Computed values

Within r²SCAN+D4, averaged at 300 K, Ge3Te2Se [P3m1] is found to have a ⟨m$_{h}$*⟩ of 0.35 m0. BaZn2Al2 [P4/nmm] was studied in r²SCAN, from the optical spectrum, where its ħω_p (Drude) equals 5.23 eV.